First-principles data

compound & space group & system & method & result \\
\hline
K$_3$TeH & Pm-3m & - & HISS & calculated largest energy gap near the Fermi level 4.143 eV; calculated occupied-unoccupied gap 4.143 eV \\
Ca3RhZn3 & P-1 & La substituting for Ca (8-fold site), 1 in 12 & EV93 & electronic DOS in a window of about ±0.4 eV centered on the Fermi energy 0.608 states/eV per atom \\